[transition-state theory on rev-vdW-DF2//r²SCAN+rVV10 (no better than guessing on published processes)] amorphous WO3 with 4.1 OH per nm² (a model of tungsten's native oxide) versus methylated amorphous SiO2 (a model of SiOCH), with 2.8 Si-CH3 and 1.4 OH per nm², initial uptake of bis(ethylcyclopentadienyl)ruthenium after the inhibitor trimethoxy(propyl)silane (100 Pa; a layer with a one-molecule gap in each cell wherever it stays), partial pressure of the precursor: 10 Pa (remark: this method missed its lab check on sticking probabilities; first steps on ideal surfaces, not a film's selectivity; one patch of a glass that a learned potential made; the slab may have a lower form; this approach missed its lab check on selectivity; uptake on SiOCH may be too high; uptake on oxidised W is rough): log10 of the uptake rate on oxidised W over that on SiOCH (250 °C) = 8.6, log10 of the uptake rate on oxidised W over that on SiOCH (350 °C) = 6.9